Calculated properties

adsorbate-free Cu(100), surface Cu atom (bonded to H and 8 Cu; level with the adsorbate-free surface's top heavy atom; one of 4 alike) beside the adsorbed product of the step H2O → OH* + H* (H2O dissociates at a bond to H), adsorbed at an areal density of 0.99/nm²; r2SCAN ΔSCF on r2SCAN+rVV10 geometries (remark: the product may have lower forms); binding energy of the Cu 2p3/2 photoemission line (zero at the Fermi level, calibrated using one measured line) 932.63 eV; Cu 2p3/2 binding energy shift relative to the substrate peak -0.18 eV; Cu 2p3/2 XPS shift due to initial-state effects, measured from the substrate's own peak -0.42 eV; final-state contribution to the Cu 2p3/2 core-level shift relative to the substrate peak 0.24 eV